Calculated properties

Rb2OsO2F4 in C2/m
functional: DFT-HSE06
remark: doubtful
computed widest gap near the Fermi level: 3.192 eV

SnSi6C in Cm, (010) surface, 3.6 Å film
functional: TPSS
remark: doubtful: it includes the strain energy of another functional's geometry
surface energy: 0.8 J/m²

Sc6In2N in Fm-3m, (111) facet, 15.4 Å slab
functional: DFT-HSE06
density of states within about 0.2 eV of the Fermi level: 0.717 states/eV per atom

Cs2RuCl6 in Fm-3m, (110) surface, 10.7 Å film
functional: AM05
magnetic moment: 0.2 μB per atom

zinc metatitanate in Cmc2_1, (010) facet, 13.7 Å slab
functional: DFT-HSE06
electron affinity: 3.0 eV

Au2GeO3 in Cc
functional: GW (G0W0 from PBEsol)
computed band gap: 1.5 eV

KCd2F5 in Immm, (100) facet, 8.7 Å slab
functional: HISS
ionization energy: 8.8 eV

Au6AgIn3 in P2_1/m, (100) facet, 8.2 Å slab
functional: DFT-HSE06
remark: doubtful: it includes the strain energy of another functional's geometry
surface energy: 0.6 J/m²

MoSi2-type Au2Al in I4/mmm, (100) facet, 8.3 Å slab
functional: DFT-r2SCAN
mean distance to the nearest neighbour: 2.646 Å
distance between the film's outermost nuclei: 6.550 Å
shortest distance between two atoms: 2.623 Å

Hg5ZnS6 in P3m1, Cd_Hg defect (site 2 of 5), 1 out of 20
functional: DFT-r2SCAN
substitution energy: -1.2 eV

BiGaO3 in P2_1/c, (001) facet, 7.5 Å slab
functional: SevenNet-0 (machine-learned potential)
surface energy: 0.3 J/m²

ordered LaRuIrAs0.5P1.5 in C2
functional: DFT-PBEsol
density of states within about 0.4 eV of the Fermi level: 0.505 states/eV per atom
energy of mixing from LaRuIrAs2 and LaRuIrP2 in the I-4m2 structure: -2.089 meV/atom

TlInF3 in C2/m, (010) facet, 6.5 Å slab
functional: DFT (LDA)
electron affinity: 3.9 eV

Pt5InGe in P4/mmm, Ag_Pt defect (12-fold site), 1 out of 20
functional: DFT-HSE06
density of states within about 0.4 eV of the Fermi level: 0.260 states/eV per atom

Pd2SnP in Pnma, (010) facet, 9.2 Å slab
functional: DFT-PBEsol
work function: 4.7 eV

TaRhP in Pnma, (010) surface, 3.7 Å film
functional: rev-vdW-DF2
remark: doubtful: it includes the strain energy of another functional's geometry
surface energy: 2.3 J/m²

Sn3Ge2Si7 in P3m1, P substituting for Si (site 7 of 7), 1 in 21
functional: DFT-HSE06
remark: doubtful: it includes the strain energy of another functional's geometry
substitution energy: 0.2 eV

dimagnesium tricarbide in C2/m
functional: DFT-r2SCAN
computed smallest direct gap: 2.639 eV

ordered W0.5Mo0.5O3 in Pm
functional: DFT (LDA)
remark: doubtful
electron effective mass: 0.77 electron masses

ordered Sc4Sn1.5Ge0.5N in Amm2
functional: DFT-PBEsol
density of states within about 0.4 eV of the Fermi level: 0.640 states/eV per atom
energy of mixing from Sc4Sn2N and Sc4Ge2N in the I4/mmm structure: 10.47 meV/atom

HfTi2SnS8 in P2/m, neutral V_S defect (next to 2 Sn and 1 Ti), 24-atom host supercell, chemical potentials taken from the elemental phases
functional: MACE-MPA-0+D3(BJ) (machine-learned potential)
formation energy: 1.6 eV

bixbyite lanthanum(III) oxide
functional: DD-r²SCANH
computed widest gap near the Fermi level: 5.877 eV
computed gap between filled and empty levels: 5.877 eV
observed: La2O3 (C-form, Ia-3): optical gap 5.6 eV (film, onset of strong absorption, UV absorption edge)

NbPdGa in I4mm, (110) surface, 12.3 Å film
functional: DFT-r2SCAN
computed band gap: 0.0 eV

CaLa2O4 in Fd-3m
functional: DFT-HSE06
computed widest gap near the Fermi level: 5.299 eV
computed gap between filled and empty levels: 5.299 eV